1. trigonal AgPtSbO6 in P-31c, no. 163: r²SCAN mean phonon frequency 359 cm^-1, Θ_D from the first moment of the phonon DOS 689 K, largest gap in the phonon spectrum 104 cm^-1, zero-point energy correction 66.8 meV atom⁻¹, specific heat at constant volume at 298 K 0.327 J g⁻¹ K⁻¹
2. tetragonal Ba2ZrTe2S2 in I4/mmm, no. 139: r²SCAN+rVV10 average phonon frequency of the Ba atoms 76 cm^-1, average phonon frequency of the Zr atoms 154 cm^-1, average phonon frequency of the Te atoms 87 cm^-1, average phonon frequency of the S atoms 214 cm^-1
3. trigonal LaBiSnO6 in P-31c, no. 163: r²SCAN average phonon frequency of the La atoms 116 cm^-1, average phonon frequency of the Bi atoms 159 cm^-1, average phonon frequency of the Sn atoms 206 cm^-1, average phonon frequency of the O atoms 409 cm^-1
4. monoclinic MnGa2AlS6 in C2/c, no. 15: r²SCAN mean phonon frequency 234 cm^-1, Θ_D from the first moment of the phonon DOS 449 K, largest gap in the phonon spectrum 0 cm^-1, zero-point energy correction 43.5 meV atom⁻¹, specific heat at constant volume at 298 K 0.534 J g⁻¹ K⁻¹
5. rhombohedral CuMn3Sn2S8 in R3m, no. 160: r²SCAN average phonon frequency of the Cu atoms 122 cm^-1, average phonon frequency of the Mn atoms 152 cm^-1, average phonon frequency of the Sn atoms 130 cm^-1, average phonon frequency of the S atoms 227 cm^-1
6. monoclinic Ba(ClO3)2·H2O in C2/c, no. 15: r²SCAN average phonon frequency of the Ba atoms 90 cm^-1, average phonon frequency of the H atoms 1657 cm^-1, average phonon frequency of the Cl atoms 484 cm^-1, average phonon frequency of the O atoms 409 cm^-1
7. BiScO3 in R-3: r²SCAN average phonon frequency of the Bi atoms 101 cm^-1, average phonon frequency of the Sc atoms 273 cm^-1, average phonon frequency of the O atoms 358 cm^-1
8. BaIr2O6 in R3: r²SCAN average phonon frequency of the Ba atoms 91 cm^-1, average phonon frequency of the Ir atoms 195 cm^-1, average phonon frequency of the O atoms 449 cm^-1
9. HfNiSi in Pnma: r²SCAN average phonon frequency of the Hf atoms 132 cm^-1, average phonon frequency of the Ni atoms 194 cm^-1, average phonon frequency of the Si atoms 351 cm^-1
10. tetragonal copper(I) sulfide: r²SCAN average phonon frequency of the Cu atoms 123 cm^-1, average phonon frequency of the S atoms 261 cm^-1
11. Zr3Pd4Bi2Sb2 in I-42m: r²SCAN average phonon frequency of the Zr atoms 166 cm^-1, average phonon frequency of the Pd atoms 141 cm^-1, average phonon frequency of the Bi atoms 102 cm^-1, average phonon frequency of the Sb atoms 128 cm^-1
12. triclinic Sr2V2O7 (strontium pyrovanadate) in P-1, no. 2: r²SCAN average phonon frequency of the Sr atoms 132 cm^-1, average phonon frequency of the V atoms 397 cm^-1, average phonon frequency of the O atoms 426 cm^-1
13. monoclinic CsAlBP2O8(OH) in P21/c, no. 14: r²SCAN average phonon frequency of the Cs atoms 67 cm^-1, average phonon frequency of the Al atoms 412 cm^-1, average phonon frequency of the H atoms 1683 cm^-1, average phonon frequency of the B atoms 848 cm^-1, average phonon frequency of the P atoms 664 cm^-1, average phonon frequency of the O atoms 551 cm^-1
14. GaCr5Se8 in F-43m: r²SCAN average phonon frequency of the Ga atoms 161 cm^-1, average phonon frequency of the Cr atoms 209 cm^-1, average phonon frequency of the Se atoms 156 cm^-1
15. cubic YRhTe in F-43m, no. 216: r²SCAN average phonon frequency of the Y atoms 159 cm^-1, average phonon frequency of the Rh atoms 121 cm^-1, average phonon frequency of the Te atoms 127 cm^-1
16. triclinic MgGaAlTe2Se2 in P1, no. 1: r²SCAN+rVV10 average phonon frequency of the Mg atoms 234 cm^-1, average phonon frequency of the Ga atoms 169 cm^-1, average phonon frequency of the Al atoms 296 cm^-1, average phonon frequency of the Te atoms 105 cm^-1, average phonon frequency of the Se atoms 141 cm^-1
17. NbS4 in C2/c: r²SCAN+rVV10 average phonon frequency of the Nb atoms 231 cm^-1, average phonon frequency of the S atoms 271 cm^-1
18. FeU2S5 in C2/c: r²SCAN average phonon frequency of the Fe atoms 134 cm^-1, average phonon frequency of the U atoms 90 cm^-1, average phonon frequency of the S atoms 232 cm^-1
19. trigonal YAlWO6 in P-31c, no. 163: r²SCAN average phonon frequency of the Y atoms 163 cm^-1, average phonon frequency of the Al atoms 408 cm^-1, average phonon frequency of the W atoms 189 cm^-1, average phonon frequency of the O atoms 475 cm^-1
20. BaIn2F8 in C2/m: r²SCAN average phonon frequency of the Ba atoms 108 cm^-1, average phonon frequency of the In atoms 175 cm^-1, average phonon frequency of the F atoms 292 cm^-1
21. orthorhombic BaDy2S4 in Pnma, no. 62: r²SCAN+rVV10 average phonon frequency of the Ba atoms 94 cm^-1, average phonon frequency of the Dy atoms 108 cm^-1, average phonon frequency of the S atoms 226 cm^-1
22. monoclinic Cu2SiS3: r²SCAN average phonon frequency of the Cu atoms 120 cm^-1, average phonon frequency of the Si atoms 356 cm^-1, average phonon frequency of the S atoms 284 cm^-1
23. TmCrTeO6 in P-31c: r²SCAN+U average phonon frequency of the Tm atoms 126 cm^-1, average phonon frequency of the Cr atoms 334 cm^-1, average phonon frequency of the Te atoms 264 cm^-1, average phonon frequency of the O atoms 477 cm^-1
24. tetragonal AlTiN2 in P4/mmm, no. 123: r²SCAN average phonon frequency of the Al atoms 323 cm^-1, average phonon frequency of the Ti atoms 289 cm^-1, average phonon frequency of the N atoms 546 cm^-1